Simulation summary

formula	functional	remark	result
junction between GaP0.875As0.125 and GaP (substrate: GaAs0.625P0.375(001))	HSE06 with spin–orbit coupling	-	electron barrier from the first layer into the second -0.071 eV; hole barrier from the first layer into the second 0.050 eV; computed first layer's gap 1.853 eV; computed second layer's gap 1.832 eV
junction between β-Ga1.75In0.25O3 and β-Ga2O3 (substrate: β-AlIn0.5Ga0.5O3(010))	a dielectric-dependent hybrid with spin–orbit coupling	-	electron barrier from the first layer into the second 0.197 eV; computed first layer's gap 4.784 eV; computed second layer's gap 4.935 eV
junction between In0.25Ga0.75As0.625Sb0.375 and In0.25Ga0.75As0.4375Sb0.5625 (substrate: InAs0.5P0.5(001))	HSE06 with spin–orbit coupling	-	electron barrier from the first layer into the second 0.124 eV; hole barrier from the first layer into the second -0.078 eV; computed first layer's gap 0.380 eV; computed second layer's gap 0.426 eV
junction between SrTiO3 and AgSb0.25Ta0.75O3 (substrate: SrTiO3(001))	a dielectric-dependent hybrid with spin–orbit coupling	this method failed a lab check: barrier for electrons	electron barrier from the first layer into the second 0.162 eV